formula & system & method & remark & shear domain wall energy γ$_{DW}$ from the Frenkel-Kontorova model [eV/nm] & tensile domain wall energy γ$_{DW}$ from the Frenkel-Kontorova model [eV/nm] & tensile DW width (FK model) [nm] \\
\hline
α-In$_2$Se$_3$ homobilayer (both tetrahedrally coordinated sides at the interface) switching from AcBbA BcCaB to AcBbA CaAbC by interlayer sliding & 1 GPa out-of-plane compression, bottom-to-top site notation, anions capitalized & rev-vdW-DF2 & not checked against measurements; a layer's own planes slip at some shifts, so it may keep its form only by symmetry; sensitive to the choice of valence shells & 0.771 & 1.393 & 4.99 \\